Simulation summary

With r2SCAN, we obtain for CrSi2 in No. 180 (C40 structure, in tension along [2-1-10], other stresses relaxed) a length of the most stretched Cr–Si bond at 12.5% tensile strain of 2.782 Å, a length of the most stretched Cr–Si bond at 15% tensile strain of 2.838 Å, a length of the most stretched Cr–Si bond at 17.5% tensile strain of 2.897 Å, a length of the most stretched Cr–Si bond at 20% tensile strain of 2.957 Å and a length of the most stretched Cr–Si bond at 22.5% tensile strain of 3.024 Å.
With r2SCAN+rVV10, we obtain for the band of the antisymmetric Hf-Cl stretch of Cl bonded to Hf (mixed with the antisymmetric In-O stretch of OH bonded to three In; the lower in wavenumber of 2 such; one mode per cell) at the reacting site after the step O-H* + HfCl4 → O-HfCl3* + HCl on hydroxyl-terminated bixbyite In2O3(111) with 3.4 bridging OH groups per square nanometer (1.8 nm² cell) (remark: not checked against measurements; the product may have lower forms; less sure, as it couples to atoms that were held) an infrared band strength per cell for out-of-plane polarisation of 1.2 km/mol.
Calculations on the elementary step MoCl4(ads) + SiH3(ads) → MoCl3(ads) + SiH3Cl(ads) on Mo/Si-terminated tetragonal MoSi2(110) with RPBE//rev-vdW-DF2 yield an E_act vs. separately adsorbed reactants of 0.81 eV.
Calculations on the reaction N-Zr(NH2)2(NMe2)* + NH3 → N-Zr(NH2)3* + HNMe2 (co-reactant's ligand exchange; following N-H* + Zr(NMe2)4 → N-Zr(NMe2)3* + HNMe2 and then N-Zr(NMe2)3* + NH3 → N-Zr(NH2)(NMe2)2* + HNMe2 and then N-Zr(NH2)(NMe2)2* + NH3 → N-Zr(NH2)2(NMe2)* + HNMe2; the grafted Zr is bonded to one N, one NH and one NH2 of the surface) on β-Si3N4(0001) with 6.0 NH2 and 6.0 NH per nm² (1.50 nm² cell) with rev-vdW-DF2//r2SCAN+rVV10 (remark: not checked against measurements; includes a rearrangement of the surface) yield a pre-reaction adsorption energy (negative = energetically favorable) of -0.69 eV.
Calculations on an O atom (bonded to 1 In, 1 Ga and 1 Zn; 2.91 Å from the defect) at an O vacancy with one H 2.9 Å away (charge -1; as H on metal; the missing O was bonded to 1 Ga and 3 Zn; the metals nearest to the vacant site are Zn at 1.7 Å, Ga at 1.7 Å, Zn at 1.7 Å, Zn at 2.6 Å and Zn at 2.9 Å) in In-Ga-Zn oxide (amorphous, 1:3:6 metal atomic ratio) with HSE06 on r2SCAN geometries (remark: such values missed their lab check; a learned potential made the glass; metals trap two of the electrons, and in HSE06 such forms are almost never as stable as charge +1) yield a C_Q(¹⁷O) of 5.01 MHz.
Calculations on a C atom (bonded to 3 H and C; one of 2 alike) of intact adsorbed acetone on non-crystalline Si2N2O with 1.7 NH2, 3.4 OH and 3.4 NH terminations per nm² (coverage 0.85 per nm²) with r2SCAN+rVV10 (remark: one small patch, and a learned potential made the glass; the surface is metastable, as it has a lower form) yield a C-H bond distance of 1.09 Å, a carbon–carbon bond length of 1.51 Å and a height relative to the topmost heavy atom of the surface before adsorption of 0.7 Å.
With r2SCAN+rVV10, we obtain for antipolar orthorhombic (Pbca) Hf0.75Zr0.25O2 with Y on 12.5% of the cation sites and compensating vacancies on 3.12% of the O sites (stress-free, one quasi-random Hf21Zr7Y4O62 cell) an effective CN of Y of 6.7, a mean bond length at Y sites of 2.282 Å, an effective CN of Hf of 6.6, a mean bond length at Hf sites of 2.125 Å, an effective CN of Zr of 6.6 and a mean bond length at Zr sites of 2.145 Å.
With RPBE-D3//r2SCAN+rVV10, we obtain for HBr adsorbed on the clean adatom–rest-atom reconstructed Ge(111)-(2×2) surface (coverage 0.60 per nm², reacted: split into Br (on Ge) and H (on Ge), 1 Br-H bond opened) (remark: the same calculation in r2SCAN+rVV10 missed its lab check; other products may be lower) a ΔE_ads, reactive, from the gas phase (exothermic < 0) of -1.58 eV.
With PBEsol ΔSCF on HSE06 geometries, we obtain for an added Cl atom (bonded to 2 Ga at 2.55 to 2.62 Å and 1 In at 2.58 Å; 2.0 Å into the amorphous InGaZnO4 from the interface) at an O vacancy with added 2 Cl (charge 0; 0.4 Å into the amorphous InGaZnO4 from the interface) in a stack of amorphous Al2O3 on amorphous InGaZnO4 (remark: atoms' shifts narrowly missed their lab check; one small model of the interface; includes a wider rearrangement of the stack) a Cl 2p3/2 peak position (binding energy, amorphous InGaZnO4 VBM at zero, calibrated to one experimental peak) of 196.99 eV.
With ωB97M-V//ωB97X-D3(BJ), we obtain for an intermediate of the gas-phase ligand exchange InF3 + SiH2I2 → InF2I + SiH2FI (singlet, with both the old and the new bonds, off the path) (remark: not checked against measurements) a H_rel (298 K, separated reactants as zero) of -72.9 kJ/mol.
Calculations on Cl occupying the oxygen site in amorphous 10:1:1 In-Ga-Zn oxide (at an O site originally bonded to In at 2.01 Å, In at 2.12 Å, In at 2.14 Å, Fermi level at the conduction band minimum, against ½Cl2 and ½O2) with HSE06 (relaxed in HSE06) (remark: a learned potential made the glass; not checked against measurements; one site in one model; includes a lasting rearrangement of the glass) yield a formation energy in charge state +1 of 0.91 eV.
With rev-vdW-DF2, we obtain for the Al-terminated NiAl(100) slab with Ga substituted at one Al site 5.7 Å below the surface (remark: this method missed its lab check on pure metals; the clean slab may be magnetic) a Ga-on-Al defect formation energy E_f (chemical potentials: gas-phase GaH3 − 3/2 H2 for Ga, elemental solid for Al) of -0.90 eV.